Simulation summary

amorphous indium gallium oxide with an atomic In:Ga ratio of 1:2, Ga atom (bonded to 4 O; 3.70 Å from the defect) at an O vacancy holding one H (charge -1; as H on metal; the missing O was bonded to 3 Ga; nearest metals Ga at 1.9 Å, Ga at 2.1 Å, Ga at 2.4 Å, Ga at 2.7 Å and Ga at 3.4 Å)
functional: HSE06 on r2SCAN geometries
remark: such values missed their lab check; a learned potential made the glass; it may ionize in a larger cell; metals trap two of the electrons, and in HSE06 such forms are almost never as stable as charge +1
C_Q(⁷¹Ga): -11.8 MHz

cubic diamond (carbon), interstitial B atom (Bᵢ), net spin 0 μB at charge +1 and 1 μB at charge 0, in a metastable form at charge +1
functional: HSE06
remark: such barriers missed their lab check, and real ones can be far lower
classical hole-capture energy barrier from the crossing of the configuration-coordinate curves, initial charge 0: 0.98 eV
non-radiative hole-capture barrier by Marcus theory, starting from charge state 0: 1.71 eV

amorphous InGaZnO_x (In/Ga/Zn molar ratio 1/1/4), Zn atom (neighbours O at 1.97, 1.99, 2.27 and 2.29 Å; H at 1.64 Å; nearest metal Ga at 2.87 Å; 1.64 Å from the defect) at interstitial H (charge -1; as H on metal; nearest metals Zn at 1.6 Å, Zn at 1.7 Å, In at 2.9 Å, In at 2.9 Å and Zn at 3.0 Å)
functional: HSE06 ΔSCF on r2SCAN geometries
remark: not checked against measurements; a learned potential made the glass; usually not the lowest form at this charge; without the cell's charged background, about 0.2 eV higher per unit of positive charge
Zn 2p chemical shift in binding energy, referenced to the average of all Zn sites in the defect-free film: 0.19 eV

clean Ir(111), band of the Ir-H stretch of IrH bonded to 9 Ir (one mode per cell) at the reacting site after the step OH* → O* + H* (earlier: OH is adsorbed alone), 1.0 nm² cell
functional: PBEsol
remark: the product may have lower forms
avg. bond length (stretching bonds): 1.598 angstrom